DFT results

According to MACE-MPA-0 (machine-learned potential), Sc3AlN in Pm-3m (same cell size and shape as Sc3InN) has a modulus of rigidity (Hill average) of 72.47 GPa, a VRH Young's modulus of 170.0 GPa, a C11 of 158.4 GPa, a C12 of 50.72 GPa, a C44 of 88.44 GPa and a Poisson's ratio from the Hill-averaged bulk and shear moduli of 0.173. Measurements on unstrained Sc3AlN (cubic, Pm-3m) find a Young's modulus of 249 GPa.